Computed values

We ran r2SCAN ΔSCF on r2SCAN+rVV10 geometries on an O atom (in BrHOSb; bonded to H and Sb; accepting an H bond from O, donating an H bond to O) of the adsorbed product of the step O-SbBr2* + H2O → O-SbBr(OH)* + HBr (earlier: SbBr3 binds at O-H and loses Br as HBr) on hydroxylated α-cristobalite SiO2(101) (single silanols, 4.9 OH/nm²) (areal coverage of 0.61 per square nanometer) (remark: not checked against measurements; the product may have lower forms) and found that its initial-state part of the O 1s shift (relative to O bonded to 2 H in gaseous H2O) is 0.84 eV.